First-principles data

| compound | symmetry | system | theory | density of states within about 0.4 eV of the Fermi level [states/eV per atom] |
|---|---|---|---|---|
| La₆AlBi intermetallic | P4/mmm | neutral vacancy on the La sublattice (VLa) (next to 4 Bi and 8 La), 32-atom cell | DFT-PBEsol | 1.236 |
| CaMg₈Cu₄ intermetallic | C2/m | neutral vacancy on the Cu sublattice (VCu), 26-atom cell | DFT (r2SCAN) | 0.426 |
| LaZn2Al2 | I4/mmm | Hg substituting for Al, 1 in 10 | AM05 | 0.361 |
| Ta₂W₂Mo intermetallic | R3̄m | vanadium at the W position, 1 in 14 | HSEsol | 0.512 |
| MgRuIrSn intermetallic | F4̄3m | - | DFT (r2SCAN) | 0.393 |
| yttrium zirconium nitride (YZrN₂) | R3̄m | Nb at the Zr position (NbZr), 1 in 7 | DFT-PBEsol | 0.239 |
| Y₃Cu₇Zn₂ intermetallic | C2/m | - | vdW-DF3-opt1 | 0.580 |
| molybdenum boride (Mo₃B₂) | P4/mbm | Pd at the Mo position (PdMo) (6-fold site), 1 in 18 | DFT-PBEsol | 0.499 |